DFT results

When Ag1 Cu1 I2 [P4/nmm] is calculated with r²SCAN, averaged at 300 K, the mean hole effective mass mh* is 1.34 m_e.

When Hg3 In2 Se6 [Cm] is calculated with r²SCAN with spin-orbit coupling, the single-axis share of the spin texture at the conduction band minimum in r²SCAN is 75 %, the conduction-band-edge spin splitting calculated with r²SCAN is 0.000 meV, the proportion of spin along one axis at the top of the valence band (r2SCAN meta-GGA) is 98 %, the r2SCAN spin splitting at the valence band maximum is 2 meV and the αR (CBM, r2SCAN) is 0.11 eV Å.

We ran r²SCAN with independent particles and HSE06's gap on K2 Pd1 Se2 [Immm] and found that its photovoltaic efficiency limit for an absorber thickness of 50 nm is 5.4 %.

When Li1 Ni2 Si1 [Fm-3m] is calculated with r²SCAN, the net magnetization is 0.00 μB/atom.

When B2 NiGa is calculated with r²SCAN, the B0 is 178 GPa.

We ran r²SCAN on Hg1 Mg1 O2 [R-3m] and found that its enthalpy of formation is -1.69 eV/atom.

We ran HSE06 on O6 Se2 Ti1 [P3] and found that its calculated band gap is 4.21 eV.

When BaTaN2 [P4/nmm] is calculated with r²SCAN+rVV10, the ρ is 8.49 g cm⁻³, the energy above the convex hull of competing phases is 146 meV atom⁻¹, the cohesive energy Ec is 6.28 eV/atom and the D(EF) is 0.55 per eV per atom.

We ran r²SCAN on Ag2PbO2 [C2/c] and found that its ρ is 8.55 g cm⁻³, its energy above the convex hull of competing phases is -11 meV atom⁻¹ and its cohesive energy Ec is 3.48 eV/atom.

When P4 S3 [R3m] is calculated with r²SCAN+rVV10 with independent particles and HSE06's gap, where absorption reaches 1 per μm (remark: by direct transitions alone, 0.52 eV above the indirect gap), the photon energy at α = 1 × 10⁴ cm⁻¹ is 3.72 eV.

We ran r²SCAN on NaZnAl3As4 [P63mc] and found that its cell volume per atom is 21.6 Å^3/atom.

When C4 Mg1 N4 Se4 Zn1 [P-1] is calculated with r²SCAN, the enthalpy of formation is 0.02 eV/atom.

When Ga1 N2 Si2 [P-3m1] is calculated with PBEsol, the enthalpy of formation is -0.59 eV/atom.

When CaHfRh2 [Fm-3m] is calculated with r²SCAN, from the optical spectrum, the conduction-electron plasma energy is 4.89 eV.

We ran r²SCAN on Hf1 O35 Ta15 [P1] (wavelength: 633, thickness: 10) and found that its lowest of the three principal plasma energies is 0.02 eV, its principal plasma energy ratio ħω_p,mid/ħω_p,max is 1, its transparency bandwidth above the lowest plasmon energy is 2.21 eV, its reflectance (633 nm) is 38 %, its localized surface plasmon resonance quality factor −ε1/ε2 at 633 nm is 0.00 and its L* colour parameter is 48.

We ran HSE06 on As1 K1 Sb1 [C2/m] and found that its calculated minimum direct band gap is 1.21 eV.

We ran r²SCAN+rVV10 on Ge2 Pt1 Sr2 Zn1 [P-6m2] and found that its spin polarization P of the electric current (P < 0 for minority spin) is 0.0 %, its square root of the Fermi-surface average of v_F² is 4.72 10⁵ m/s, its ħω_p (minimum over directions) is 0.93 eV, its resistivity × mean free path (ρλ) is 17.1 10⁻¹⁶ Ω m², its best-axis resistivity scaling figure of merit ρ0 × λ is 12.3 10⁻¹⁶ Ω m² and its (ρλ)_max (worst axis) is 81.1 10⁻¹⁶ Ω m².

We ran PBEsol on Cl3 Ir1 Sc1 Y2 [P21/m] and found that its enthalpy of formation is -1.65 eV/atom.

We ran r²SCAN on Cl1 O4 Pb1 Re1 [P3m1] and found that its calculated minimum direct band gap is 2.99 eV.

When Bi1 Ga1 Pd2 Zr2 [P-4m2] is calculated with r²SCAN, the B0 is 124 GPa.

We ran HSE06 on Cs2 H6 Ni1 [Fm-3m] and found that its calculated band gap is 4.46 eV.

We ran r²SCAN, of the electrons alone, at long wavelengths on NaIn(OH)4 [P1] and found that its refractive index n is 1.634 and its refractive index anisotropy (Δn) is 0.048.

We ran r²SCAN on Be1 Os1 Ru2 [P4/mmm] and found that its enthalpy of formation is -0.08 eV/atom.

We ran r²SCAN+rVV10 on beta-SnS (remark: without LO-TO splitting) and found that its maximum zone-center phonon frequency (no LO-TO splitting) is 252 cm⁻¹.